{"formula": "an extra Co atom in amorphous Ta2O5", "case": "charge +3, Fermi level at mid-gap, mean over cells' lowest sites", "xc": "r2SCAN+rVV10 on r2SCAN geometries", "remark": "not checked against measurements; a learned potential made the glass", "solution energy referenced to bulk Co [eV]": 0.02, "solution energy (atomic Co reference) [eV]": -4.88}
{"formula": "zircon (ZrSiO4)", "case": "complex of phosphorus substituting for silicon and nitrogen substituting for oxygen (P_Si–N_O), in its lowest form at each charge", "xc": "DD-r2SCAN", "remark": "not checked against measurements", "transition level ε(+/0) measured from the VBM [eV]": 2.44, "pressure coefficient of ε(+1/0) − E_V [meV/GPa]": -6, "∂(E_CBM − ε(+1/0))/∂P [meV/GPa]": 33}
{"formula": "amorphous Ta2O5 with 4.7 OH per nm²", "case": "N atom (in C6H16HfN2; bonded to 2 C and Hf; one of 2 alike) of the adsorbed product of the step O-H* + O-Hf(NEtMe)3* → (O)2Hf(NEtMe)2* + HNEtMe (earlier: Hf(NEtMe)4 binds at O-H and loses NEtMe as HNEtMe), coverage 0.79 per nm²", "xc": "r2SCAN ΔSCF on r2SCAN+rVV10 geometries", "remark": "its lab check passed, but had no case like this; one small patch, and a learned potential made the glass; the surface is metastable, as it has a lower form; the product may have lower forms", "N 1s binding energy (referenced to the vacuum level of the adsorbate-free surface, calibrated to one measured line) [eV]": 402.43}
{"formula": "gaseous MnCp(CO)(NH3)", "case": "name: ammine(carbonyl)(cyclopentadienyl)manganese", "xc": "G0W0@ωB97X-D3(BJ)//ωB97X-D3(BJ)", "remark": "not checked against measurements; a ground state's spin is unsure", "binding energy of occupied level 7, counted from the highest, with levels of like energy grouped [eV]": 8.7, "binding energy of occupied level 8, counted from the highest, with levels of like energy grouped [eV]": 9.2, "binding energy of occupied level 9, counted from the highest, with levels of like energy grouped [eV]": 12.5, "binding energy of occupied level 10, counted from the highest, with levels of like energy grouped [eV]": 12.7, "binding energy of occupied level 11, counted from the highest, with levels of like energy grouped [eV]": 12.9, "binding energy of occupied level 12, counted from the highest, with levels of like energy grouped [eV]": 13.5}
{"formula": "reaction Ru(Me-amd)2(CO)2* + O* → Ru(Me-amd)2(CO)* + CO2* on Ru(0001)", "case": "Me-amd: N,N'-dimethylacetamidinate", "xc": "rev-vdW-DF2", "remark": "this method puts whole depositions too far uphill", "surface reaction energy ΔE, each adsorbate in its own cell [eV]": 1.05}
{"formula": "SiO2 on (1-100) 4H-SiC", "case": "interstitial C (charge 0; 5.7 Å into the amorphous SiO2 from the interface; nearest its centre are C at 0.0 Å, O at 1.2 Å and Si at 1.9 Å) in a stack", "xc": "PBEsol on HSE06 geometries", "remark": "atoms' shifts narrowly missed their lab check; one small model of the interface", "initial-state O 1s binding energy shift due to the defect, for a single atom 2.9 Å from the defect centre [eV]": 0.07, "initial-state O 1s binding energy shift due to the defect, for a single atom 3.0 Å from the defect centre [eV]": 0.04, "initial-state O 1s binding energy shift due to the defect, for a single atom 3.1 Å from the defect centre [eV]": -0.03, "initial-state O 1s binding energy shift due to the defect, for a single atom 3.2 Å from the defect centre [eV]": -0.15, "initial-state Si 2p binding energy shift due to the defect, for a single atom 3.4 Å from the defect centre [eV]": -0.17, "initial-state O 1s binding energy shift due to the defect, for a single atom 3.4 Å from the defect centre [eV]": -0.10}
{"formula": "gas-phase protolysis Mo(N(CH3)2)4 + CH3CH(CH3)OH → Mo(CH3CH(CH3)O)(N(CH3)2)3 + HN(CH3)2", "xc": "transition-state theory with Eckart tunneling on PBE0-D3(BJ)//ωB97X-D3(BJ)", "remark": "the same calculation in ωB97M-V missed its lab check on rates", "log10 k at 100 °C (high-pressure limit, k in cm³ molecule⁻¹ s⁻¹)": -17.9, "log10 k at 200 °C (high-pressure limit, k in cm³ molecule⁻¹ s⁻¹)": -17.5, "log10 k at 300 °C (high-pressure limit, k in cm³ molecule⁻¹ s⁻¹)": -17.2, "log10 k at 400 °C (high-pressure limit, k in cm³ molecule⁻¹ s⁻¹)": -16.9}
{"formula": "beta-Ga2O3", "sg": "C2/m", "case": "Al on Ga's site next to Al on Ga's site, charge 0, on the Ga site with 6 O at 1.94 to 2.08 Å, atom: Al with 6 O at 1.88 to 2.01 Å, part of the defect", "xc": "PBEsol ΔSCF on r2SCAN geometries", "remark": "such values missed their lab check, which had only other elements", "Al 2p BE shift referenced to the aluminum-on-gallium defect with charge 0 [eV]": 0.02}